Simulation summary

crystal & space group & system & experimental value & theory & result \\
\hline
Ni3Zn3GaSb & Amm2, No. 38 & biaxially strained by +2.4% in the (001) plane & - & PBEsol & D(E) averaged from about 0.2 eV below to about 0.2 eV above EF 0.400 states/eV per atom; total energy per atom referenced to zero strain 6.408 meV/atom; half-trace of the in-plane stress tensor (compression negative) 3.411 GPa \\
rock-salt HfN & - & - & - & RPBE & D(E) averaged from about 0.2 eV below to about 0.2 eV above EF 0.320 states/eV per atom; average vF 10.40 10⁵ m/s \\
Mo3Cr3Si2 & R32, No. 155 & -3% uniaxial strain parallel to [0001] & - & PBE & D(E) averaged from about 0.2 eV below to about 0.2 eV above EF 0.655 states/eV per atom; total energy per atom referenced to zero strain 12.63 meV/atom; axial stress under uniaxial loading (tensile positive) -10.20 GPa \\
TaSi3C2Ge2 & P3m1 & at 6 GPa & - & rev-vdW-DF2 & D(E) averaged from about 0.2 eV below to about 0.2 eV above EF 0.441 states/eV per atom \\
MnFeNi6 & P4/mmm, No. 123 & - & - & SCAN & D(E) averaged from about 0.2 eV below to about 0.2 eV above EF 0.435 states/eV per atom; spin polarization around the Fermi energy -31.75 %; largest local spin magnetic moment μ_spin 3.696 μ_B \\
RuNi & R-3m & -0.8% biaxial strain in the (0001) plane & - & LDA & D(E) averaged from about 0.2 eV below to about 0.2 eV above EF 1.235 states/eV per atom; average vF 3.881 10⁵ m/s; total energy per atom referenced to zero strain 3.422 meV/atom \\
LaB6 & Pm-3m, No. 221 & -0.75% uniaxial strain parallel to [001] & - & PBEsol+D3(BJ) & D(E) averaged from about 0.2 eV below to about 0.2 eV above EF 0.122 states/eV per atom; total energy per atom referenced to zero strain 0.916 meV/atom; axial stress under uniaxial loading (tensile positive) -3.850 GPa \\
InCoTeSe & P3m1 & - & - & PBE & D(E) averaged from about 0.2 eV below to about 0.2 eV above EF 0.391 states/eV per atom; average vF 4.593 10⁵ m/s \\
W3Ag & P2/m, No. 10 & uniaxial ε_[010] = -3%, ε⊥ = 0 & - & r²SCAN & D(E) averaged from about 0.2 eV below to about 0.2 eV above EF 0.611 states/eV per atom \\
alpha-Zr & P63/mmc, No. 194 & - & - & PBE & D(E) averaged from about 0.2 eV below to about 0.2 eV above EF 1.036 states/eV per atom \\
CuSbSe2 & R3m, No. 160 & - & - & PBE & D(E) averaged from about 0.2 eV below to about 0.2 eV above EF 0.453 states/eV per atom; average vF 3.677 10⁵ m/s \\
AuMn & Pm-3m, No. 221 & using the AuZn cell parameters & unstrained AuMn (body-centred tetragonal, c/a < 1, P4/mmm): ordered moment 4.2 μB (for Mn) & PBEsol & D(E) averaged from about 0.2 eV below to about 0.2 eV above EF 0.648 states/eV per atom; average vF 5.761 10⁵ m/s; spin polarization around the Fermi energy -51.05 %; largest local spin magnetic moment μ_spin 3.751 μ_B; intraband plasma frequency ωp (isotropic average) 7.210 eV; orientation-averaged ρλ product 7.439 10⁻¹⁶ Ω m² \\